Calculated properties

Formula & Symmetry & System & Functional & Remark & Result \\
\hline
GeO$_{4}$Si & Cmmm & neutral vacancy on the Ge sublattice (V$_{Ge}$), 24-atom cell & r2SCAN meta-GGA & - & average outward breathing displacement of the defect's nearest neighbours 0.077 Å; maximum host-atom displacement 0.114 Å \\
AsBe$_{2}$P$_{3}$Si$_{2}$ & Pm & - & vdW-DF-cx & - & calculated E$_{gap}$ 0.00 eV \\
N$_{2}$TiVW$_{2}$ & Imm2 & - & GGA-PBE & - & a-axis lattice constant 4.222 Å; lattice constant b 4.230 Å; unit-cell parameter c 7.844 Å; volumetric mass density 11.72 g/cm3; nearest-neighbor distance averaged over all atoms 2.075 Å; min. internuclear distance 2.056 Å \\
AlN$_{4}$Sc$_{3}$ & R$\bar{3}$m & neutral vacancy on the Al sublattice (V$_{Al}$), 32-atom cell & WC & doubtful: the moment doesn't fit the electron count, so bands are partly filled on this k-mesh & calculated largest spacing between adjacent energy levels near the Fermi level 0.427 eV; calculated electronic gap between occupied and empty levels 0.000 eV \\
AgAl & R$\bar{3}$m & (0001) surface, 9.0 Å film & r2SCAN meta-GGA & - & work function 4.64 eV \\
Ga2Se3 & R-3c & (0001) surface, 8.8 Å film & GGA-PBEsol & - & specific surface energy 0.00 J/m2 \\
CsNbO$_{6}$W & Imma & neutral vacancy on the Cs sublattice (V$_{Cs}$), 36-atom cell, from the pure elements & r2SCAN meta-GGA & doubtful: it includes the strain energy of another functional's geometry & formation energy 5.92 eV \\
MnNiP & P$\bar{6}$2m & neutral Mn-on-Ni antisite (Mn$_{Ni}$), 27-atom cell, from the pure elements & r2SCAN meta-GGA & doubtful: it includes the strain energy of another functional's geometry & formation energy 0.08 eV \\